Computed values

tetragonal Ca$_2$ZrIr$_4$Ga$_3$ [P$\bar{4}$m2, tetragonal]
functional: r²SCAN
minimum iridium–gallium bond distance d$_{min}$: 2.48 angstrom
minimum zirconium–iridium bond distance d$_{min}$: 2.62 angstrom
minimum calcium–gallium bond distance d$_{min}$: 3.15 angstrom

tetragonal MnPd$_7$Sb$_2$Te$_2$ [I4/mmm, tetragonal]
functional: r²SCAN
minimum palladium–antimony bond distance d$_{min}$: 2.61 angstrom
minimum palladium–tellurium bond distance d$_{min}$: 2.71 angstrom
minimum manganese–palladium bond distance d$_{min}$: 2.78 angstrom
smallest palladium–palladium separation d$_{min}$: 2.78 angstrom